DFT results

fluorite MgF2 (space group Fm-3m) / MACE-MPA-0 (machine-learned potential) / maximum zone-centre vibrational frequency of the computational cell: 459.4 cm^-1
MgGeTi2O6 (space group R3) / SevenNet-0 (machine-learned potential) / maximum zone-centre vibrational frequency of the computational cell: 644.8 cm^-1
Al3In2B3N8 (space group Pm) / DFT-PBEsol / maximum zone-centre vibrational frequency of the computational cell: 1095 cm^-1 / reciprocal of the direction-averaged inverse hole effective mass: 0.605 m0
Li8SO3 (space group Pm-3m) / DFT-PBE / maximum zone-centre vibrational frequency of the computational cell: 723.4 cm^-1
NaMgVO4 (space group Cmcm) / DFT-PBE / maximum zone-centre vibrational frequency of the computational cell: 908.7 cm^-1
cubic TiBaO3 / DFT-PBE / maximum zone-centre vibrational frequency of the computational cell: 706.4 cm^-1
ordered Sn0.125Si0.875 (space group P-43m) / DFT-PBEsol / maximum zone-centre vibrational frequency of the computational cell: 478.6 cm^-1 / enthalpy of mixing ΔH_mix with respect to pure Fd-3m silicon and Fd-3m tin: 90.59 meV/atom
SnGe2S3Se3 (space group P31m) / r2SCAN+D3(BJ)-ATM / maximum zone-centre vibrational frequency of the computational cell: 349.3 cm^-1 / energy of mixing ΔE_mix (reference states: GeSSe and SnSSe, both in space group P3m1): 13.23 meV/atom
Ti3SiO8 (space group Immm) / DFT-PBEsol / maximum zone-centre vibrational frequency of the computational cell: 824.8 cm^-1
ordered ZnSe0.25S0.75 (space group P-43m) / rev-vdW-DF2 / maximum zone-centre vibrational frequency of the computational cell: 304.8 cm^-1 / energy of mixing ΔE_mix (reference states: ZnS and ZnSe, both in space group F-43m): 4.600 meV/atom
Cd3F2Br2Cl2 (space group Fmmm) / DFT-r2SCAN / maximum zone-centre vibrational frequency of the computational cell: 501.5 cm^-1
CdI2-type MgI2 / PBE+D3(BJ) / maximum zone-centre vibrational frequency of the computational cell: 266.6 cm^-1
Cd3ZnS2Se2 (space group Pm) / DFT-PBE / maximum zone-centre vibrational frequency of the computational cell: 261.5 cm^-1 / energy of mixing ΔE_mix (reference states: Zn2SSe and Cd2SSe, both in space group R3m): 27.12 meV/atom
MoSeTe, atomically thin sheet / DFT-r2SCAN / maximum zone-centre vibrational frequency of the computational cell: 324.1 cm^-1
Nb2Ta2Na3KO12 (space group P-4m2) / SevenNet-l3i5+D3(BJ) (machine-learned potential) / maximum zone-centre vibrational frequency of the computational cell: 927.0 cm^-1
Sr-Sn-Pb compound SrSn2Pb (space group P4/mmm) / WC / maximum zone-centre vibrational frequency of the computational cell: 142.9 cm^-1